DFT results

## SnGe8C (Cm)
DFT (r2SCAN) results
mean nearest-neighbour (NN) separation for germanium: 2.351 Å

## ordered Sn0.5SiGe1.5C (Pmm2, #25)
DFT (r2SCAN) results
mean nearest-neighbour (NN) separation for germanium: 2.280 Å

## CoGePd2Sb7 (P1, #1)
DFT (r2SCAN) results
mean nearest-neighbour (NN) separation for germanium: 2.381 Å